Computed values

TASK gives a •N≡Ga2Al dangling bond with an added F, near the interface of Si3N4 on polar-face Al0.25Ga0.75N (distance from interface 2 1.1 Å, within Al0.25Ga0.75N, (000-1) N-face in contact with Si3N4) (remark: one site in one model; a metastable level in HSE06; a lower structure may be missing; a nearby site is lower; a lower state of another sort isn't counted; involves a charge at which the stack's own anions bond to each other; the carrier is trapped on other atoms nearby; the same calculation in HSE06 missed its lab check) a Fermi level position above the Al0.25Ga0.75N VBM where the stable charge state changes between +4 and +3 of 1.98 eV.
r²SCAN gives Se replacing a dangling-bond N atom whose three back-bonds go to Ga, near the SiO2/Al0.25Ga0.75N interface on the polar faces of Al0.25Ga0.75N (distance from interface 2 1.1 Å, within Al0.25Ga0.75N, (000-1) N-face in contact with SiO2) (remark: one site in one model; a metastable level in HSE06; the defect moves or rebonds away from this site; the same calculation in HSE06 missed its lab check) a Fermi level position above the Al0.25Ga0.75N VBM where the stable charge state changes between +2 and +1 of 0.82 eV and a Fermi level position above the Al0.25Ga0.75N VBM where the stable charge state changes between +1 and 0 of 0.63 eV.
HISS gives a Ga dangling bond (backed by three N) with added NH2 near the interface of Al2O3 on Al0.25Ga0.75N(0001) (distance from interface 1 0.8 Å, within Al0.25Ga0.75N, (0001) Ga-face in contact with Al2O3) (remark: one site in one model; a metastable level in HSE06; a lower structure may be missing; the passivant also bonds to other atoms; its depth differs with its charge; the same calculation in HSE06 missed its lab check) a Fermi level position above the Al0.25Ga0.75N VBM where the stable charge state changes between +2 and +1 of 1.11 eV and a Fermi level position above the Al0.25Ga0.75N VBM where the stable charge state changes between +1 and 0 of 1.07 eV.